## indium aluminum phosphide (InAlP2) (space group No. 115), In-site Sb (Sb_In)
DD-RSH-CAM results
distance from the Sb atom to its nearest neighbour, P (charge -1): 2.57 Å
displacement of the Sb atom from the lattice site (charge -1): 0.72 Å
distance from the Sb atom to its nearest neighbour, P (charge -2): 2.57 Å
displacement of the Sb atom from the lattice site (charge -2): 0.83 Å